| crystal | symmetry | case | functional | remark | result |
|---|---|---|---|---|---|
| V_O in an o-phase Hf₀.₅Zr₀.₅O₂ MIM capacitor (TiN(111) electrodes, 5.6 added O per nm²) | - | (2 Hf, 2 Zr)-coordinated site in the orthorhombic Hf₀.₅Zr₀.₅O₂ film, 6.7 Å off the outer plane of electrode atoms at interface no. 2, 6.3×10¹³ defects per cm² | HSE06 | one site in one model; includes a false magnetism of the electrode | charge state at the electrode's Fermi level 0.00 e; number of Bader electrons that the electrode gains from the defect 0.01; shortest distance across the vacancy, Hf-Zr 3.37 Å |
| ion-pair dissociation of gaseous IrCl into Ir⁺ and Cl⁻ by electron impact | - | - | r2SCAN-D4//ωB97X-D3(BJ) | not checked against measurements; a ground state's spin is unsure | thermochemical threshold energy at 0 K 8.98 eV |
| pair of neutral F and Se atoms in vacuum | - | lowest electronic state found, relative to the separated-atom limit | scalar-relativistic MP2 | not checked against measurements | interaction energy (0.45 Å apart) 847.3 eV; interaction energy (0.5 Å apart) 623.6 eV; interaction energy (0.6 Å apart) 360.6 eV; interaction energy (0.7 Å apart) 215.8 eV; interaction energy (0.8 Å apart) 125.5 eV; interaction energy (0.9 Å apart) 70.77 eV |
| α-cristobalite SiO2(101) with 4.9 single silanols per nm² | - | gain peak (mostly the symmetric C-H stretch of CH3 bonded to Si) in the infrared difference spectrum (after less before, reacting groups only, field normal to the surface, 20 cm-1 line width) of the step O-H* + SiMe3Cl → O-SiMe2Cl* + CH4, 1.6 nm² cell | r2SCAN+rVV10 | such values missed their lab check in r2SCAN+rVV10; the product may have lower forms | harmonic wavenumber 3014 cm-1 |
| germanium-doped In₂O₃ (Ia-3) with [Ge_In] = 1.9×10²¹ cm⁻³ (6.25% of that sublattice) | - | periodic neutral impurity centers of point group -3, first coordination shell of 6 O, pristine r2SCAN lattice vectors, non-SOC calculation | HSE06 on r2SCAN geometries | not checked against measurements; another form is close in energy, and other methods may prefer it | number of free electrons per dopant 1 |
| gas-phase reaction GeH3(NHtBu) → GeH2 + tBuNH2 | - | - | PBE0-D3(BJ) | not checked against measurements | reaction enthalpy at 298 K 150.5 kJ/mol; reaction entropy at 298 K and 1 bar 156 J/(mol K) |
| wet-etch step in which H₃PO₄ in water breaks the V-O bond of the V₂O₅ cluster model VO(OH)₂-OVO(OH)₂ | - | 3 additional explicit water molecules, 1 M etchant, pathway in which the metal first binds the incoming group | ωB97M-V/SMD//B3LYP-D4 | this method missed its lab check; includes the metal's uptake of water; the metal may hold too few waters; forms with a further bridge, which can be much lower, were left out | Gibbs energy of the reactant complex relative to the separated reactants (25 °C) 36.1 kJ/mol; Gibbs energy of the first transition state relative to the separated reactants (V-O forms, 25 °C) 41.7 kJ/mol; Gibbs energy of the first intermediate relative to the separated reactants (with the bond whole and a new group other than water on the metal, 25 °C) 5.8 kJ/mol; Gibbs energy of the second intermediate relative to the separated reactants (with the bond whole and a new group other than water on the metal, 25 °C) 37.4 kJ/mol; Gibbs energy of the third transition state relative to the separated reactants (V-O breaks, 25 °C) 49.2 kJ/mol; Gibbs energy of the product complex relative to the separated reactants (25 °C) 33.3 kJ/mol |
| gas-phase protolysis Ni(CH2CHCH2)Cp + HCl → NiCpCl + CH3CHCH2 | - | - | transition-state theory with Eckart tunneling on ωB97M-V//ωB97X-D3(BJ) | this method missed its lab check on rates; needs a change of spin, so may be far slower | log10 of the reaction probability per collision (100 °C, triplet path, high-pressure limit) -12.7; log10 of the reaction probability per collision (200 °C, triplet path, high-pressure limit) -10.5; log10 of the reaction probability per collision (300 °C, triplet path, high-pressure limit) -9.0; log10 of the reaction probability per collision (400 °C, triplet path, high-pressure limit) -8.0 |
| HCOOH(ads) → CHOH(ads) + O(ads) on Rh(111) at a Cl precoverage of 6.0 nm⁻² | - | A = 1.01 nm² | r2SCAN+rVV10//rev-vdW-DF2 | not checked against measurements; the slab's lower magnetic state isn't used | reaction energy (each species adsorbed separately) 0.84 eV |
| aqueous-phase hydrolysis of the Si-O linkage by water in the Si(OSiH₃)(OH)F-OSiH₃ cluster representing SiO₂ | - | in neat water with 3 additional explicit waters, associative route | LC-ωPBE-D3(BJ)/SMD//B3LYP-D4 | this method missed its lab check | Gibbs energy of the product complex relative to the separated reactants (25 °C) 20.9 kJ/mol |
| a-GaZnO (Ga:Zn = 1:1) | - | Ga atom (neighbours O at 1.83, 1.84, 1.87 and 1.93 Å; nearest metal Zn at 3.07 Å; 4.59 Å from the defect) at an O vacancy (charge +1; the missing O was bonded to 2 Ga and 1 Zn; nearest metals Ga at 1.7 Å, Ga at 2.9 Å, Zn at 3.0 Å, Ga at 3.0 Å and Ga at 3.7 Å) | LAK on r2SCAN geometries | a learned potential made the glass; this form is never the stable one in HSE06 | net s spin on the atom (in its PAW sphere) 0.004 electrons; net p spin on the atom (in its PAW sphere) 0.002 electrons; net d spin on the atom (in its PAW sphere) 0.001 electrons |
| O-precovered Ru(0001) (0.25 ML, hcp sites, 2×2) | - | surface O atom (bonded to 3 Ru, and to Mo of the adsorbate; level with the adsorbate-free surface's top heavy atom) beside intact adsorbed MoOCl4, surface coverage 0.99 nm⁻² | RPBE ΔSCF on r2SCAN+rVV10 geometries | its lab check passed, but had no case like this; at best metastable, as a reacted form is lower | core-level O 1s binding energy (from the Fermi level, calibrated to one measured line) 530.97 eV |
| the aqueous equilibrium [Ni(H2O)6]²⁺ + C7H5O2⁻ ⇌ [Ni(C7H5O2)(H2O)5]⁺ + H2O | - | ligand, in any protonation state: benzoate | r2SCAN-D4/SMD//B3LYP-D4 with 12 explicit outer waters | the same calculation in ωB97M-V/SMD missed its lab check; the method's mean absolute error on like measurements is 1.9 log units | log10 of the binding constant at 25 °C 4.7 |
| amorphous In-Ga-Zn oxide (In:Ga:Zn = 2:2:1) | - | Ga atom (bonded to 5 O at 1.87 to 1.98 Å), defect-free, quenched sample 2 | r2SCAN | such values missed their lab check; a learned potential made the glass | quadrupole coupling C_Q of ⁷¹Ga -5.5 MHz; field-gradient asymmetry η 0.75 |
| gaseous MgBr(OH) | - | name: bromo(hydroxo)magnesium | ωB97X-D3(BJ) | - | Hirshfeld charge on the Mg atom 0.72 e; Hirshfeld charge on the Br atom -0.34 e; Hirshfeld charge on the hydroxo ligand -0.38 e |
| zinc-blende AlAs | F-43m | As on Al's site, in its lowest form at each charge | HSE06 | not checked against measurements | isotropic principal value of the elastic dipole (positive if it expands the crystal) (charge +1, Fermi level at the valence band top) 2.5 eV |
| TaAs | I41md | free-standing 0.45 nm thick (112) film, 4 atomic layers, unlike faces with the top one Ta-terminated | RPBE on rescaled r2SCAN geometries | not checked against measurements | excess energy over the bulk crystal (0 K) 0.560 eV/atom; excess energy per nominal surface area (0 K) 1.14 J/m² |
| CoSi | P213 | Si vacancy | r2SCAN + transition-state theory with r2SCAN vibrations | this method missed its lab check on diffusion in compounds; the vibrations' electronic state is unsure | log10 of the defect's own diffusion coefficient in cm²/s at 300 °C -10.9 |
| gaseous CoH2F | - | name: fluorodihydridocobalt | B2GP-PLYP-D3(BJ)//ωB97X-D3(BJ) | not checked against measurements; a ground state's spin is unsure; a species has a lower, rearranged form | adiabatic ionization energy (the cation is rearranged) 7.14 eV; vertical electron affinity 1.27 eV |
| a-InGaZnO₄ | - | O atom (bonded to 3 In and 1 Zn at 1.98 to 2.19 Å), defect-free, melt-quenched sample 7 | r2SCAN with semicore states | such values missed their lab check; a learned potential made the glass | quadrupole coupling C_Q of ¹⁷O -2.99 MHz |
| the reactant complex of the gas-phase abstraction InCl3 + CH3 → InCl2 + CH3Cl | - | doublet | r2SCAN-D4//ωB97X-D3(BJ) | not checked against measurements | enthalpy at 298 K relative to the separated reactants -46.3 kJ/mol |
| reaction Ru(dmbd)(CO)3(g) + 2 [Al(CH3)2Cl]2(g) → RuAl2(s) + 2 Al(CH3)Cl2(g) + dmbd(g) + 3 CO(g) + 6 CH3(g) | - | dmbd: 2,3-dimethylbutadiene | rev-vdW-DF2 | this method missed its lab check, putting depositions too far uphill | electronic reaction energy 14.48 eV; reaction free energy with each gas at 1 bar (200 °C) 7.35 eV; reaction free energy with each gas at 1 bar (300 °C) 6.05 eV; reaction free energy with each gas at 1 bar (400 °C) 4.76 eV |
| clean (101) face of TiO₂ in the anatase structure | - | surface Ti atom (bonded to 5 O, and to Cl of the adsorbate; 0.7 Å below the adsorbate-free surface's top heavy atom; one of 3 alike) beside the adsorbed product of the step HfCl4 → HfCl3* + Cl*, surface coverage 0.86 nm⁻² | PBEsol ΔSCF on r2SCAN+rVV10 geometries | its lab check passed, but had no case like this; the product may have lower forms; less sure, as electrons probably drifted into a level that the hole pulls down; less sure for a transition metal in a compound | core-level Ti 2p3/2 binding-energy shift (relative to the substrate's own line) 0.04 eV |
| TiSi₂ | Fddd, orthorhombic | Ir-for-Si substitution, a < b < c | RPBE | not checked against measurements | formation energy relative to that of Ir's most stable site (extreme Ti-rich limit, where a native defect costs no energy) 0.00 eV; formation energy relative to that of Ir's most stable site (extreme Si-rich limit, where a native defect costs no energy) 4.43 eV; formation energy relative to that of Ir's most stable site (chemical potentials midway between their two extremes) 1.90 eV |